the study of adsorption in HSE06 (starting from r2SCAN+rVV10's structures) run on (0001) 3R-silver aluminium oxide surface, slab: large finished: HSE06 adsorption energy of CO = -1.43 eV
the study of adsorption in HSE06 (starting from r2SCAN's structures) run on (100) Be2GeSiP4 surface (I-4, no. 82), slab: large finished: HSE06 adsorption energy of CO = -0.99 eV
the study of adsorption in HSE06 (starting from r2SCAN+rVV10's structures) run on (01-12) LiSc2PSe2 surface (P-3m1, no. 164), slab: large finished: HSE06 adsorption energy of CO = -0.49 eV
the study of adsorption in HSE06 (starting from r2SCAN+rVV10's structures) run on (110) ZnNiBr4 surface (Cmcm, no. 63), slab: large finished: HSE06 adsorption energy of CO = 0.01 eV
the study of adsorption in HSE06 (starting from r2SCAN's structures) run on (001) CuInZr2S6 surface (P-1, no. 2), slab: large finished: HSE06 adsorption energy of CO = -0.84 eV
the study of adsorption in HSE06 (starting from r2SCAN's structures) run on (101) AgCu2TaSe4 surface (P-42m, no. 111) finished: HSE06 adsorption energy of CO = -1.30 eV
the study of adsorption in HSE06 (starting from r2SCAN's structures) run on (110) LiCuZnGeS4 surface (I-4, no. 82) finished: HSE06 adsorption energy of CO = -0.64 eV
the study of adsorption in HSE06 (starting from r2SCAN's structures) run on Hf2NiGe2PS (P-3m1), (0001) surface finished: HSE06 adsorption energy of CO = 0.01 eV
the study of adsorption in HSE06 (starting from r2SCAN's structures) run on (0001) CuTaO3 surface (R-3, no. 148), slab: large finished: HSE06 adsorption energy of CO = -1.02 eV
the study of adsorption in HSE06 (starting from r2SCAN's structures) run on Be2Ge2AsP3 (C2), (30-1) surface finished: HSE06 adsorption energy of CO = -0.73 eV
the study of adsorption in HSE06 (starting from r2SCAN+D3's structures) run on (121) Li2ZrSnS4 surface (P2/c, no. 13), slab: large finished: HSE06 adsorption energy of CO = -0.46 eV
the study of adsorption in HSE06 (starting from r2SCAN's structures) run on (0001) Ag2MgHf3Se8 surface (R-3m, no. 166), slab: large finished: HSE06 adsorption energy of CO = -0.50 eV